Computed values

Sr2Ga3Al5 (Ibam); DFT-r2SCAN; Bader partial charge averaged over Sr sites 1.35 e; Bader partial charge averaged over Ga sites -1.75 e; Bader partial charge averaged over Al sites 0.51 e
Er₅Si₄ (P2₁/c, no. 14); DFT-r2SCAN; Bader partial charge averaged over Er sites 1.46 e; Bader partial charge averaged over Si sites -1.83 e
La₂CoGaC (P4/mmm, no. 123); DFT-r2SCAN; Bader partial charge averaged over La sites 1.41 e; Bader partial charge averaged over Co sites -0.07 e; Bader partial charge averaged over Ga sites -1.22 e; Bader partial charge averaged over C sites -1.53 e
Hf6AgAs2 (P-62m); DFT-r2SCAN; Bader partial charge averaged over Hf sites 0.95 e; Bader partial charge averaged over Ag sites -1.97 e; Bader partial charge averaged over As sites -1.87 e
BaLa₂Ru (Pmmn, no. 59); DFT-r2SCAN; Bader partial charge averaged over Ba sites 0.41 e; Bader partial charge averaged over La sites 0.72 e; Bader partial charge averaged over Ru sites -1.85 e
NiFeF4 (Pnc2); r2SCAN+U; Bader partial charge averaged over Ni sites 1.51 e; Bader partial charge averaged over Fe sites 1.61 e; Bader partial charge averaged over F sites -0.78 e
Cs₈AuI₃Br₄ (R3̄m, no. 166); r2SCAN+rVV10; Bader partial charge averaged over Cs sites 0.82 e; Bader partial charge averaged over Au sites -0.80 e; Bader partial charge averaged over I sites -0.81 e; Bader partial charge averaged over Br sites -0.84 e
La₂Pd₄Sb₃P (P4̄m2, no. 115); DFT-r2SCAN; Bader partial charge averaged over La sites 1.63 e; Bader partial charge averaged over Pd sites -0.62 e; Bader partial charge averaged over Sb sites -0.08 e; Bader partial charge averaged over P sites -0.54 e